First-principles data

PBEsol+DMFT predicts that Co3MnHf2 (R-3m, #166) (ε_biax = -0.5% in the (0001) plane) has a largest lasting moment of a d shell in the paramagnet of 1.655 μB and a largest instantaneous moment of a d shell of 2.491 μB.